First-principles data

* c-In2O3, fluorine-fluorine pair (F_i–F_i), charge -1, spin 1/2, about C1 symmetry, nucleus: F with 2 In at 2.12 to 2.16 Å and 1 O at 2.31 Å, part of the defect, 2.31 Å from the atom with the most spin: DD-PBE0 on HSE06 geometries isotropic ¹⁹F hyperfine coupling a 107 MHz, axial ¹⁹F hyperfine coupling b (A∥ = a + 2b) 120 MHz, net spin on the atom (in its Voronoi cell) 0.057 electrons
* the gas-phase dissociative electron attachment e⁻ + MoF3(NH2) → MoF3⁻ + NH2: CCSD(T)//ωB97X-D3(BJ) (remark: not checked against measurements; a ground state's spin is unsure) thermochemical threshold energy at 0 K 1.60 eV
* CNH2(a) → NH2(a) + C(a), NiSi(111), Ni/Si termination: harmonic transition-state theory on rev-vdW-DF2 (remark: this method missed its lab check on barriers) log10 of the forward rate constant in s⁻¹ (200 °C) 5.2, log10 of the forward rate constant in s⁻¹ (300 °C) 6.8, log10 of the forward rate constant in s⁻¹ (400 °C) 7.8
* 5-layer stack of BN in Ab Bc Cb Ac Ca stacking, sites lettered from the bottom, anions in capitals: LDA (remark: not checked against measurements; the LDA lacks long-range dispersion) interlayer binding energy (per interface) 10.14 meV/Å²
* amorphous indium-gallium oxide (2:1 In:Ga), In atom (bonded to 5 O; 3.85 Å from the defect) at interstitial H (charge +1; as a hydroxyl; nearest metals In at 2.4 Å, In at 2.6 Å, In at 2.7 Å, In at 2.7 Å and Ga at 2.9 Å): r²SCAN (remark: not checked against measurements; a learned potential made the glass; without the cell's charged background, about 0.2 eV higher per unit of positive charge; with the core hole its sign may differ) initial-state In 1s binding-energy shift (relative to its element's mean in the defect-free film) 0.45 eV, initial-state In 1s binding-energy shift (relative to the same atom without the defect) 0.00 eV
* one Si atom replacing C in the vicinity of the SiO2/4H-SiC(11-20) interface, 6.8 Å into the 4H-SiC from interface 2, at a site bonded to 4 Si, Fermi level at the VBM of 4H-SiC, against Si and graphite: r²SCAN (remark: one site in one model; not checked against measurements) formation energy (charge +1) 4.20 eV, formation energy (charge 0) 4.23 eV
* anatase TiO2 with 1 Al for Ti and 1 F for O in 16 formula units, lowest arrangement found, stress-free, space group Pm, the ideal anatase cell's axes a ≤ b: PBEsol (remark: not checked against measurements) lattice constant a 3.765 Å, lattice constant b 3.767 Å, lattice constant c 9.530 Å, volume per formula unit 33.79 Å³
* CF3C(O)CC(CF3)O adsorbed on Cu(111): rev-vdW-DF2 (remark: this method missed its lab check) formation energy (against H2O(g), CH4(g), HF(g) and H2(g)) 9.95 eV
* Bi2Ge3Te6 (space group R3m), r2SCAN structure: r2SCAN + Boltzmann transport with a constant mean free path (remark: this method missed its lab check; without dispersion, so weakly bound layers or chains may lie too far apart; its Fermi surface is small, so slight doping could change this greatly; it has a gap, or nearly one, in some functional, so may be no metal; a component's sign depends on the scattering that is assumed) ordinary weak-field Hall coefficient at 295 K (negative if electron-like) (field along a) -644 ×10⁻¹⁰ m³/C, ordinary weak-field Hall coefficient at 295 K (negative if electron-like) (field along c) 16.7 ×10⁻¹⁰ m³/C, ordinary weak-field Hall coefficient at 295 K (negative if electron-like) (averaged over directions) -424 ×10⁻¹⁰ m³/C
* gas-phase dissociation SiEtCl → SiEt + Cl: CCSD(T)//ωB97X-D3(BJ) (remark: not checked against measurements) bond dissociation energy at 0 K 4.51 eV
* (Gd, F) co-doped anatase TiO2 (1 Gd_Ti + 1 F_O in 8 f.u.), lowest arrangement found, stress-free, space group Cm: HSE06 on r2SCAN+rVV10 geometries (remark: not checked against measurements; 4f levels left out) theoretical band gap 3.7 eV
* (0001)-oriented α-Al2O3 with its surface hydroxylated to 15.3 bridging OH per nm², C atom (in C3H8HfN; bonded to 3 H and C) of the adsorbed product of the step O-H* + (O)2Hf(NEtMe)2* → (O)3Hf(NEtMe)* + HNEtMe (earlier: Hf(NEtMe)4 binds at O-H and loses NEtMe as HNEtMe, then the grafted group loses NEtMe as HNEtMe to another O-H), coverage 0.73 per nm²: r2SCAN+rVV10 (remark: the product may have lower forms) shortest bond length C-H 1.09 Å, longest bond length C-H 1.10 Å, bond length C-C 1.52 Å, height above the adsorbate-free surface's top heavy atom 3.2 Å
* perovskite BaTiO3 with 1 Mg for Ti and 2 Ta for Ti in 8 formula units, lowest arrangement found, stress-free, space group Cm, pseudocubic axes a ≤ b ≤ c: PBEsol (remark: not checked against measurements; includes local shifts around the defects) mean polar displacement of Ti along a 0.060 Å, mean polar displacement of Ti along b 0.099 Å, mean polar displacement of Ti along c 0.099 Å
* Ga2O3 (amorphous), O atom (bonded to 3 Ga; 3.43 Å from the defect) at interstitial H (charge +1; as a hydroxyl; nearest metals Ga at 2.4 Å, Ga at 2.5 Å, Ga at 3.0 Å, Ga at 3.3 Å and Ga at 3.4 Å): r²SCAN (remark: not checked against measurements; a learned potential made the glass; without the cell's charged background, about 0.2 eV higher per unit of positive charge; with the core hole its sign may differ) initial-state O 1s binding-energy shift (relative to its element's mean in the defect-free film) 0.44 eV, initial-state O 1s binding-energy shift (relative to the same atom without the defect) 0.60 eV
* NbSi2(10-12) slab with one As atom substituted at the Nb site 1.2 Å below its Si-terminated surface, As relaxes off the site: rev-vdW-DF2 (remark: this method missed its lab check on pure metals; metastable, as a structure with a displaced host atom lies lower; reference state: metastable, as a structure with a displaced host atom lies lower) segregation energy (from the like site 4.1 Å deep, negative if this site is favored) -1.90 eV
* Si(OH)3⁻ formation by electron attachment to gas-phase SiH(OH)3 with loss of a neutral hydrogen atom: CCSD(T)//ωB97X-D3(BJ) (remark: not checked against measurements) thermochemical threshold energy at 0 K 2.79 eV
* gaseous ZrCl3(O2CH), name: trichloro(formato)zirconium: ωB97M-V//ωB97X-D3(BJ) Cl 3p share of the orbital emptied by vertical ionization 99 %, root-mean-square radius of the orbital emptied by vertical ionization 2.2 Å
* the Nb adatom on Al/Nb-terminated D022 Al3Nb(112), ideal cut: RPBE (remark: the same calculation in r2SCAN missed its lab check on pure metals' adatoms; its lowest form is Nb on Al's site plus Al adatom; a lower path may exist; uses lower magnetic states in which it wasn't relaxed) migration barrier (along [11-1]) 1.37 eV, activation energy of diffusion, formation plus migration (along [11-1], stoichiometric crystal at 300 °C) 3.40 eV, migration barrier counted from the lowest metastable state on its path (along [11-1]) 0.65 eV, migration barrier (across [11-1]) 1.38 eV, activation energy of diffusion, formation plus migration (across [11-1], stoichiometric crystal at 300 °C) 3.41 eV, migration barrier counted from the lowest metastable state on its path (across [11-1]) 0.56 eV
* β-Si3N4(0001) with 6.0 OH and 6.0 NH per nm², reaction O-H* + HfCp2Me2 → O-Hf(C5H5)2Me* + CH4 (HfCp2Me2 = bis(cyclopentadienyl)dimethylhafnium), 1.50 nm² cell, gas at 10 Pa: transition-state theory on ωB97M-V//r2SCAN+rVV10 (remark: not checked against measurements; the slab has a lower form) Arrhenius activation energy of desorption of the gaseous product (250 °C) 0.11 eV, log10 of the rate constant of desorption of the gaseous product in s⁻¹ (250 °C) 12.2
* Nb3AsTe3 (space group P63/m), r2SCAN structure: r²SCAN product ρλ of resistivity and mean free path (constant mean free path, along a) 81.9 ×10⁻¹⁶ Ω m², product ρλ of resistivity and mean free path (constant mean free path, along c) 29.6 ×10⁻¹⁶ Ω m², product ρλ of resistivity and mean free path (constant mean free path, from the conductivity's mean over directions) 51.5 ×10⁻¹⁶ Ω m²
* thiophene adsorbed on fluorinated monoclinic HfO2(-111), with 18.3 F per nm², coverage 0.76 per nm², intact: r2SCAN+rVV10 in VASP (remark: not checked against measurements; the surface is metastable, as it has a lower form; a bond of the surface opens) adsorption energy (negative if bound) -0.66 eV
* gaseous SiHCl2, name: dichlorosilyl radical: binary-encounter-Bethe (BEB) theory on Hartree-Fock orbitals with an ωB97M-V threshold peak total electron-impact ionization cross section 9.52 Å²
* rutile-structured TiO2 with 2 lutetium substituted for titanium and 1 missing oxygen atom per 16 formula units, lowest arrangement found, stress-free, space group P1, the ideal rutile cell's axes a ≤ b, single domain at 0 K and fixed strain: r2SCAN+rVV10 with PBEsol's Born charges and ε∞ (remark: this method missed its lab check; the rutile cell can't hold a distortion that may lower it; the cell is polar, so this may be a frozen ferroelectric's response; undoped rutile TiO2 comes out much too soft) mean static permittivity 110, static permittivity along a 63.0, static permittivity along b 66.6, static permittivity along c 200
* clean Ta(110) single-crystal surface, ordered monolayer of the phosphonic acid C12H27O3P (R-PO(OH)2 → RPO3* + H2, R = dodecyl), 5.21 molecules per nm², 2 per cell: rev-vdW-DF2 (remark: this kind of calculation missed its lab check; such tilts were far too large) mean tilt of the tails from the surface normal 26.5 degrees